First-principles data

crystal  symmetry  case  theory  mean atomic volume [Å³/atom]
HfZr2SiO8  I-4  at 15 GPa  PET-OMAD-S (machine-learned potential)  9.9